Computed values

Task: estimate the DFT (r2SCAN) result for CaYCu2Si2 in P-3m1.
Answer: principal component of the electric field gradient at the calcium site -1.09 ×10²¹ V/m², Ca-site field-gradient asymmetry parameter 0.00, magnitude of CQ(Ca) 1.08 MHz, highest ν_NQR(Ca) 0.231 MHz, principal component of the electric field gradient at the yttrium site -1.19 ×10²¹ V/m² and Y-site field-gradient asymmetry parameter 0.00

Q: What does DFT (r2SCAN) give for Rh2AsO6 in Pnnm?
A: The principal component of the electric field gradient at the rhodium site is -0.72 ×10²¹ V/m², the Rh-site field-gradient asymmetry parameter is 0.07, the principal component of the electric field gradient at the arsenic site is -4.10 ×10²¹ V/m², the As-site field-gradient asymmetry parameter is 0.97, the magnitude of CQ(As) is 30.9 MHz and the highest ν_NQR(As) is 17.7 MHz.

Q: What does r2SCAN+rVV10 give for LaAg2Cl5 in C2/c?
A: The principal component of the electric field gradient at the silver site is -3.18 ×10²¹ V/m², the Ag-site field-gradient asymmetry parameter is 0.45, the principal component of the electric field gradient at the lanthanum site is 6.23 ×10²¹ V/m², the La-site field-gradient asymmetry parameter is 0.83, the magnitude of CQ(La) is 31.0 MHz and the highest ν_NQR(La) is 6.16 MHz.

Q: What does DFT (r2SCAN) give for CsRb2Pb2F7 in C2/m?
A: The principal component of the electric field gradient at the cesium site is -5.93 ×10²¹ V/m², the Cs-site field-gradient asymmetry parameter is 0.79, the magnitude of CQ(Cs) is 0.491 MHz, the highest ν_NQR(Cs) is 0.098 MHz, the principal component of the electric field gradient at the rubidium site is -5.26 ×10²¹ V/m² and the Rb-site field-gradient asymmetry parameter is 0.53.

Task: estimate the r2SCAN+rVV10 result for K2ZrI2Cl4 in I4/mmm.
Answer: principal component of the electric field gradient at the chlorine site 3.43 ×10²¹ V/m², Cl-site field-gradient asymmetry parameter 0.57, magnitude of CQ(Cl) 6.78 MHz and highest ν_NQR(Cl) 3.57 MHz

Q: What does r2SCAN+U give for Ag4PuF10 in I4/m?
A: The principal component of the electric field gradient at the silver site is -10.8 ×10²¹ V/m² and the Ag-site field-gradient asymmetry parameter is 0.49.

Task: estimate the DFT (r2SCAN) result for Ti2RhCu in I4/mmm.
Answer: principal component of the electric field gradient at the titanium site -1.45 ×10²¹ V/m², Ti-site field-gradient asymmetry parameter 0.91, magnitude of CQ(Ti) 8.65 MHz, highest ν_NQR(Ti) 1.69 MHz, principal component of the electric field gradient at the rhodium site 3.70 ×10²¹ V/m² and Rh-site field-gradient asymmetry parameter 0.00

Task: estimate the DFT (r2SCAN) result for RhCu5Au2 in I4/mmm.
Answer: principal component of the electric field gradient at the rhodium site -1.70 ×10²¹ V/m² and Rh-site field-gradient asymmetry parameter 0.00

Q: What does r2SCAN+rVV10 give for C12H12BrIO2 in P-1?
A: The principal component of the electric field gradient at the iodine site is 107 ×10²¹ V/m², the I-site field-gradient asymmetry parameter is 0.02, the magnitude of CQ(I) is 1775 MHz, the highest ν_NQR(I) is 532 MHz, the principal component of the electric field gradient at the bromine site is 74.1 ×10²¹ V/m² and the Br-site field-gradient asymmetry parameter is 0.11.

Q: What does r2SCAN+rVV10 give for La4RhSe2S in P2/m?
A: The principal component of the electric field gradient at the rhodium site is -13.6 ×10²¹ V/m², the Rh-site field-gradient asymmetry parameter is 0.17, the principal component of the electric field gradient at the sulfur site is 0.83 ×10²¹ V/m², the S-site field-gradient asymmetry parameter is 0.29, the magnitude of CQ(S) is 1.39 MHz and the highest ν_NQR(S) is 0.704 MHz.

Q: What does DFT (r2SCAN) give for NbRhPd2 in P4/mmm?
A: The principal component of the electric field gradient at the niobium site is 1.07 ×10²¹ V/m², the Nb-site field-gradient asymmetry parameter is 0.00, the magnitude of CQ(Nb) is 8.30 MHz, the highest ν_NQR(Nb) is 1.38 MHz, the principal component of the electric field gradient at the rhodium site is -7.25 ×10²¹ V/m² and the Rh-site field-gradient asymmetry parameter is 0.00.

Task: estimate the DFT (r2SCAN) result for Y20Sn12C in P2/m.
Answer: principal component of the electric field gradient at the carbon site 0.04 ×10²¹ V/m²

Q: What does DFT (r2SCAN) give for YZrCu in Cmcm?
A: The principal component of the electric field gradient at the yttrium site is 5.30 ×10²¹ V/m², the Y-site field-gradient asymmetry parameter is 0.04, the principal component of the electric field gradient at the zirconium site is -2.35 ×10²¹ V/m², the Zr-site field-gradient asymmetry parameter is 0.99, the magnitude of CQ(Zr) is 10.0 MHz and the highest ν_NQR(Zr) is 2.65 MHz.

Q: What does DFT (r2SCAN) give for Cs(O2)4 in C2/m?
A: The principal component of the electric field gradient at the cesium site is 3.35 ×10²¹ V/m², the Cs-site field-gradient asymmetry parameter is 0.33, the magnitude of CQ(Cs) is 0.278 MHz and the highest ν_NQR(Cs) is 0.059 MHz.

Q: What does r2SCAN+U give for Na2UBr6 in P-3m1?
A: The principal component of the electric field gradient at the sodium site is 0.177 ×10²¹ V/m², the Na-site field-gradient asymmetry parameter is 1, the magnitude of CQ(Na) is 0.445 MHz and the highest ν_NQR(Na) is 0.257 MHz.

Q: What does DFT (r2SCAN) give for LiPbYS3 in C2/m?
A: The principal component of the electric field gradient at the yttrium site is -0.85 ×10²¹ V/m² and the Y-site field-gradient asymmetry parameter is 0.69.